Simulation summary

Mo3Si (trimolybdenum silicide) [Pm-3n], F interstitial defect, additional low-energy F_i geometry, neighbours Si ×1 and Mo ×3, nearest pristine-lattice Si site at 1.35 Å | r2SCAN+rVV10 on rescaled r2SCAN geometries (remark: not checked against measurements) | energy relative to the most stable r2SCAN site (F with 1 Si and 3 Mo neighbors) excluding zero-point energy 0.03 eV
Mn at the coincidence interface of Cu(111) with Ta-terminated trigonal Ta2N(0001), one solute atom per 0.72 nm², matched at 13:9 surface cells, rotated by 13.9°, Ta2N strained by -1.2% and -1.2% | r2SCAN (remark: this method missed its lab check; an idealized interface, with no sites tried inside the Ta2N; the conductor would break within itself first) | ΔW_sep per solute atom (Rice-Wang), solute on the Ta2N fracture surface, negative for embrittlement 0.21 eV | solute effect on work of separation, ΔW_sep per unit area, solute on the Ta2N cleavage surface 0.05 J m-2
B(OiPr)3 adsorbed on bare Cu(111), molecular adsorption, coverage 0.67 nm⁻² | rev-vdW-DF2 (remark: the same calculation in r2SCAN+rVV10 missed its lab check) | adsorbate binding energy Eb (more negative = stronger binding) -0.79 eV
reaction Rh(EtCp)(cod)* → Rh(cyclo[CH2CH2CHCHCH2CHCHCH])(EtCp)* + H* on Rh(211), cod: 1,5-cyclooctadiene | harmonic transition-state theory on rev-vdW-DF2 (remark: this method missed its lab check on barriers; the barrier may be far too high, as the path may not begin at the reactant's lowest pose) | log10 k_fwd (s⁻¹) at 200 °C 7.5 | log10 k_fwd (s⁻¹) at 300 °C 8.4 | log10 k_fwd (s⁻¹) at 400 °C 9.0 | log10 of the reverse reaction rate per site in s⁻¹ at unit coverages and 300 °C -1.9 | log10 of the reaction probability per incident gas molecule at 300 °C 0.0
(2×1)-reconstructed Si(100) with one Cl on every dimer atom after Cl→F exchange of 1.7 per nm², simulation cell with a 1.18 nm² cross-section parallel to the surface | HSE06//r2SCAN+rVV10 (remark: r2SCAN+rVV10 missed its lab check on level shifts) | vacuum potential energy step change from the unmodified surface, relative to the deep-slab potential 0.12 eV
the reaction Ru(chd)(CO)2* → Ru(chd)(CO)* + CO* on Ru(10-15), chd: 1,3-cyclohexadiene | harmonic transition-state theory on optB88-vdW//rev-vdW-DF2 (remark: the same calculation in rev-vdW-DF2 missed its lab check on barriers) | log10 k_fwd (s⁻¹) at 200 °C 12.5 | log10 k_fwd (s⁻¹) at 300 °C 12.6 | log10 k_fwd (s⁻¹) at 400 °C 12.7 | log10 of the reverse reaction rate per site in s⁻¹ at unit coverages and 300 °C 12.6
beta-trisilicon tetranitride [P6_3/m], Ge substitutional on Si, charge-neutral | HSE06 | on-site force constant of Ge along the softest direction 31.5 eV/Å² | intermediate principal value of the onsite force-constant tensor Φii of the germanium atom 34.7 eV/Å² | on-site force constant of Ge along the stiffest direction 38.5 eV/Å²
a-InGaZnO (In:Ga:Zn = 1:1:4), 14 non-hydroxyl O atoms (those within 4 Å of the defect) at interstitial H (charge +1; as a hydroxyl; nearest metals Zn at 2.3 Å, Ga at 2.4 Å, Ga at 2.7 Å, Zn at 2.8 Å and Zn at 3.2 Å) | r2SCAN (remark: not checked against measurements; a learned potential made the glass; includes a lasting rearrangement of the glass; without the cell's charged background, about 0.2 eV higher per unit of positive charge) | site-averaged initial-state O 1s CLBE shift relative to the same sites without the defect 0.05 eV
perovskite SrTiO3 with 1 Sr replaced by La and 1 Ti by Al in a supercell of 4 formula units, energetically most favorable arrangement found, (110) epilayer at +2% biaxial strain, P1 space group, pseudocubic frame with a ≤ b | PBEsol (remark: not checked against measurements; functionals disagree on how polar it is; for one orientation of the dopants; omits the quantum motion that keeps real SrTiO3 non-polar; includes local shifts around the defects) | mean polar displacement Δ_Ti along a 0.021 Å | mean Ti polar displacement ⟨ub⟩ 0.052 Å | c component of the average Ti polar displacement 0.005 Å
gas-phase dissociative electron attachment e⁻ + SeH(OEt) → Se(OEt) + H⁻ | ωB97M-V//ωB97X-D3(BJ) (remark: not checked against measurements) | thermodynamic threshold (T = 0 K) 2.16 eV
rock salt GaN with Er on 25% of the cation sites, stress-free, one quasi-random Ga36Er12N48 cell | PBEsol (remark: the same calculation in r2SCAN+rVV10 missed its lab check) | energy above the wurtzite phase 494.4 meV per formula unit
a Si dangling bond (backed by two N and one O) near the interface of SiO2 on Si3N4, 0.7 Å into the amorphous Si3N4 from interface 2, total charge 0, reaction: Si-H → bare Si + H on a nearby anion | r2SCAN (remark: one path at one site in one model; not checked against measurements) | energy difference between final and initial states, E_f − Ei 0.67 eV